Calculated properties

The B_{Si}–V_{O} pair in zircon-type HfSiO4 (charge 0, Cs symmetry, atom: the defect's B, with 3 O as neighbours) was studied in r2SCAN meta-GGA, where its largest principal self-force constant with all other atoms frozen equals 47.0 eV/Å², its self-force constant along the middle principal axis with the rest of the lattice frozen equals 37.2 eV/Å² and its on-site IFC (softest axis, other atoms fixed) equals 13.7 eV/Å².
near-interfacial V_In defect with one H atom added, a-HfO2 on a-In2O3 (0.8 Å deep in a-In2O3, measured from interface 1) was studied in TASK (remark: one site in one model; shallow levels aren't counted), where its stable charge state at the a-In2O3 VBM equals 2 e and its q at E_F = E_CBM of amorphous In2O3 equals -2 e.
Within r2SCAN with half a core hole, an O atom (neighbours Ga at 1.83 Å (which has 4 O), Ga at 1.86 Å (4 O), In at 2.25 Å (6 O)) in low-density a-InGaZnO4 (ρ = 5.53 g/cm³) (undefected host, quenched structure no. 5, broadening width 1 eV, energies corrected to reproduce the experimental peak in ZnO) (remark: such values missed their lab check; a learned potential made the glass) is found to have an O K-edge absorption onset at a cross section of 0.25 Mb of 532.54 eV, a centre of gravity of the oxygen K-edge X-ray absorption spectrum over 528–548 eV of 539.11 eV, a photon energy of the 1st of 4 absorption maxima at the oxygen K edge of 535.6 eV, a position of the 2nd of 4 oxygen K-edge absorption peaks of 539.0 eV, an oxygen K-edge NEXAFS peak position (3rd peak out of 4) of 541.6 eV and an E_peak (O K-edge XAS, peak 4 of 4) of 544.2 eV.
Within HSE06 on r2SCAN+rVV10 geometries, Hf0.5Zr0.5O2:Ga,P (9.38 and 9.38 cat%, respectively) in the monoclinic P21/c phase (zero pressure, one Hf13Zr13Ga3P3O64 SQS) (remark: not checked against measurements) is found to have a calculated band gap (counting any defect levels) of 5.14 eV.
Within r2SCAN+rVV10, a hexagonal wurtzite Al0.67Sc0.33N(0001) slab between the Ti-terminated (111) surfaces of two TiN electrodes shorted together (film 8 cation planes thick, ordered alloy, zigzag chains of the rarer cation, NaCl-structure TiN coherently strained to the film, abrupt single-domain model, W-substituted first metal plane of the top electrode, P toward the top interface) (remark: not checked against measurements; the electrode is strained by up to 5.6%; an electrode reconstructed) is found to have an electric field across the film thickness (negative when opposing the polarisation) of 4.4 MV/cm.
The In_{Hf}–La_{Hf} pair in monoclinic HfO2 (charge -1, spin 1/2, about C1 symmetry, nucleus: O with 3 Hf at 2.05 to 2.13 Å, 2.74 Å from the atom with the most spin) was studied in HSE06 hybrid DFT (remark: this charge is never the stable one), where its ¹⁷O hyperfine coupling (A_xx + A_yy + A_zz)/3 equals -4.22 MHz, its uniaxial hyperfine constant b of the oxygen-17 nucleus (A∥ = a + 2b) equals -3.43 MHz, its e²qQ/h for ¹⁷O equals 0.74 MHz, its quadrupolar asymmetry parameter η_Q equals 0.88, its site spin magnetisation (Voronoi-cell integration) equals 0.019 electrons and its s-projected spin magnetization within the atom's PAW sphere equals 0.001 electrons.
the elementary step Pt(CH2CHCH)* + * → Pt* + CH2CHCH* on Pt(111) was studied in rev-vdW-DF2 (remark: this method missed its lab check), where its activation energy from the adsorbed reactant equals 0.66 eV.
Within r2SCAN+rVV10, HBr-adsorbed bixbyite In2O3(111) (5.1 HBr/nm², initially bare) (1.78 nm² surface cell) (remark: a rebuilt layer, which a real surface needn't reach) is found to have a vacuum-level shift ΔE_vac from the unmodified surface, with the slab-interior potential as reference of 0.86 eV.
Within r2SCAN + one-dimensional multiphonon theory with HSE06 coupling, Pt on Si's site next to interstitial O in diamond cubic Si [Fd-3m] (net spin 1 μB at charge +1 and 0 μB at charge 0) (remark: one charge would lose its carrier to a band; such values missed their lab check badly, and real capture can be far faster) is found to have a direct multiphonon hole capture cross-section at 300 K, charge state 0 of 2.9e-15 cm².
The In_{Ga}–V_{Ga} pair in monoclinic Ga2O3 (charge -1, spin 1, on the Ga site with 4 O at a mean 1.84 Å and the Ga site with 6 O at a mean 2.00 Å, about Cs symmetry) was studied in PBEsol on HSE06 geometries, where its total spin population on the Ga atoms equals -0.03 electrons, its total spin population on the In atoms equals 0.00 electrons and its total spin population on the O atoms equals 2.03 electrons.
Within rev-vdW-DF2, NH3* → NH2* + H* on Ru(10-15) with 1.2 2,3-dimethylbutadiene molecules per nm² preadsorbed (1.69 nm² cell, dmbd: 2,3-dimethylbutadiene) (remark: not checked against measurements) is found to have an energy of reaction with all species adsorbed separately of -0.73 eV.
Within PBEsol at r2SCAN's lattice, the As_{Ga}–B_{Ga} pair in zinc-blende GaAs (Cs-symmetric defect, net charge +1) is found to have a mean bond length d_B–As from the defect B to its 4 nearest As atoms (64-atom host supercell, 1×1×1 k-mesh) of 2.151 Å.
An O atom (bonded to 3 In and 1 Zn; 2.80 Å from the defect) at an O vacancy holding one H (charge -1; as H on metal; the missing O was bonded to 4 In; nearest metals In at 2.1 Å, In at 2.1 Å, In at 2.5 Å, In at 2.6 Å and In at 2.8 Å) in amorphous InGaZnO_x (In/Ga/Zn molar ratio 3/1/1) was studied in r2SCAN meta-GGA (remark: not checked against measurements; a learned potential made the glass; it may ionize in a larger cell; metals trap two of the electrons, and in HSE06 such forms are almost never as stable as charge +1; without the cell's charged background, about 0.2 eV higher per unit of positive charge; with the core hole its sign may differ), where its initial-state contribution to the O 1s binding energy shift from the average over O atoms in the defect-free film equals -0.28 eV and its defect-induced initial-state shift in the O 1s binding energy of the same atom equals -0.13 eV.
Co on Al's site in rhombohedral LaAlO3 [R-3c] (net spin 1 μB at charge +1 and 0 μB at charge 0) was studied in r2SCAN meta-GGA (remark: such values missed their lab check), where its reorganization energy in charge state +1, from the optimized geometry of charge state 0 equals 0.69 eV, its dimensionless Huang–Rhys coupling constant S for the defect relaxing in charge state +1 from its charge 0 geometry equals 13, its effective phonon energy ħΩ in charge state +1, along the +1/0 configuration coordinate equals 40 meV, its reorganization energy in charge state 0, from the optimized geometry of charge state +1 equals 0.72 eV, its dimensionless Huang–Rhys coupling constant S for the defect relaxing in charge state 0 from its charge +1 geometry equals 14 and its effective phonon energy ħΩ in charge state 0, along the +1/0 configuration coordinate equals 41 meV.
The B_{Si}–O_{N} pair in orthorhombic Si2N2O [Cmc2_1] (charge +1, spin 1/2, about C1 symmetry, nucleus: O with 2 Si at 1.61 to 1.66 Å, 2.73 Å from the atom with the most spin) was studied in HSE06 hybrid DFT, where its ¹⁷O A-tensor eigenvalue of smallest magnitude equals -4.64 MHz, its oxygen-17 hyperfine interaction tensor eigenvalue with the middle absolute value equals -4.68 MHz, its ¹⁷O principal hyperfine coupling constant (largest in magnitude) equals -16.6 MHz and its core spin-polarisation contribution to A_iso(¹⁷O) equals 2.97 MHz.
Within r2SCAN on r2SCAN+rVV10 geometries, a free-standing (001) film of 6 cation layers cut from monoclinic (P21/c) Hf0.5Zr0.5O2 (Hf and Zr in alternate planes, 2×1 cell, bare, doped with 1 La for Hf and 1 interstitial H per 53 Å² cell, dopants in the second cation layer at the face with the lower vacuum level before doping) (remark: the same calculation in r2SCAN+rVV10 missed its lab check; includes a move of the H to the surface) is found to have a seg. energy w.r.t. mid-film (negative means favorable) of -0.193 eV per La.